Task: estimate the MACE-MPA-0 (machine-learned potential) result for Cs2IrClBr5 (I4mm).
Answer: lowest zone-center optical phonon frequency (negative if imaginary) 29.63 cm⁻¹

Task: estimate the DFT-PBEsol result for Y3ZnGa3Ge2 (P-62m).
Answer: lowest zone-center optical phonon frequency (negative if imaginary) 77.64 cm⁻¹

Q: What does DFT-PBEsol give for LaYPt2 (Amm2, orthorhombic)?
A: The lowest zone-center optical phonon frequency (negative if imaginary) is 66.96 cm⁻¹.

Q: What does PET-OMat-S (machine-learned potential) give for VPtGa (I4mm)?
A: The lowest zone-center optical phonon frequency (negative if imaginary) is 106.0 cm⁻¹.

Q: What does DFT-PBEsol give for Y3Sb2Se (P-3m1, trigonal)?
A: The lowest zone-center optical phonon frequency (negative if imaginary) is 86.63 cm⁻¹.

Q: What does DFT-PBEsol give for Ti2Fe3Pt4 (C2/m, monoclinic)?
A: The lowest zone-center optical phonon frequency (negative if imaginary) is 79.01 cm⁻¹.

Task: estimate the DFT-PBEsol result for TiNbAu (P4/nmm, tetragonal).
Answer: lowest zone-center optical phonon frequency (negative if imaginary) 83.45 cm⁻¹

Task: estimate the MACE-MPA-0 (machine-learned potential) result for Cs2MgI4 (I4/mmm).
Answer: lowest zone-center optical phonon frequency (negative if imaginary) 33.92 cm⁻¹